First-principles data

r2SCAN predicts that the (201) facet of B20 CoSi (spin-restricted) has a surface formation energy of 2.25 J m⁻².
r2SCAN gives the (110) facet of Sn<sub>3</sub>Sr<sub>2</sub>O<sub>8</sub> (space group No. 12) a surface formation energy of 1.08 J m⁻².
r2SCAN predicts that the (103) surface of Ti4AgIn (space group P4/mmm) has a surface formation energy of 1.70 J m⁻².
r²SCAN+rVV10 predicts that the (20-21) facet of LiAsF<sub>6</sub>·3H<sub>2</sub>O (space group No. 186) has a surface formation energy of 0.26 J m⁻².
r2SCAN gives the (01-12) facet of Ba<sub>3</sub>O<sub>2</sub>Cl (space group No. 164) a surface formation energy of 0.30 J m⁻².
r2SCAN predicts that the (121) facet of Ni<sub>4</sub>Hf<sub>8</sub>N (space group No. 74) (spin-restricted) has a surface formation energy of 2.24 J m⁻².
r²SCAN+rVV10 gives the (131) surface of SrLa5Bi6 (space group C2/m) a surface formation energy of 0.61 J m⁻².
r2SCAN gives the (31-1) facet of TiHf<sub>2</sub>O<sub>6</sub> (space group No. 14) a surface formation energy of 1.21 J m⁻².
r2SCAN predicts that the (021) surface of YFe2Al10 (space group Cmcm) has a surface formation energy of 1.42 J m⁻².
r2SCAN predicts that the (101) surface of Tc5Si3 (space group I4/mcm) has a surface formation energy of 2.15 J m⁻².
r²SCAN+rVV10 predicts that the (10-1) surface of C6O3N6 (space group P21) has a surface formation energy of 0.15 J m⁻².
r2SCAN gives the (111) surface of TaNb2B2 (space group P4/mbm) a surface formation energy of 3.32 J m⁻².